Calculations on orthorhombic Hf2LaKO6 (space group Amm2) with SevenNet-l3i5 (machine-learned potential) yield an atomic volume of 14 Å³ per atom.

In the lab, ZrC (Fm-3m) shows a formation enthalpy of -44.1 kcal/mol (298 K). Calculations on hexagonal ZrC (space group P63/mmc) with r2SCAN+rVV10 yield an E_form of -0.9 eV per atom.